## beta-Ga2O3, K_Ga, octahedral Ga site, -2 charge state, free-carrier scattering neglected, defect concentration 1×10²⁰ cm⁻³
r2SCAN + T-matrix and Boltzmann transport results
remark: this method missed its lab check on dopants that give free carriers
mean phonon-defect scattering rate from the mass change alone (1.5 THz): 0.077 ns⁻¹
mean phonon-defect scattering rate from the mass change alone (2 THz): 0.27 ns⁻¹
mean phonon-defect scattering rate from the mass change alone (3 THz): 1.2 ns⁻¹
mean phonon-defect scattering rate from the mass change alone (4 THz): 7.6 ns⁻¹
mean phonon-defect scattering rate from the mass change alone (6 THz): 23 ns⁻¹